Simulation summary

When a surface Si atom (bonded to 3 Si, and to Cu of the adsorbate; 0.1 Å below the adsorbate-free surface's top heavy atom) beside the adsorbed product of the step Si-H* + Cu(hfac)2 → Si-Cu(hfac)* + Hhfac on (2×1)-reconstructed Si(100) surface with each dimer atom capped by one H (areal coverage of 0.85 per square nanometer) is calculated with r²SCAN+rVV10 (remark: the product may have lower forms), the d_min(Si–Si) is 2.32 Å, the longest Si–Si bond length is 2.43 Å and the distance from surface Si to the bonded Cu atom of the adsorbate is 2.25 Å.